beta-Pb3(PO4)2 (R-3m): calculated and measured properties

Bulk modulus. Calculations give 83.2 GPa with r2SCAN+rVV10. Measurements give 43.93 GPa (trigonal high-pressure phase, 298 K, fit to data at 1.8-6 GPa, extrapolated to zero pressure, compression).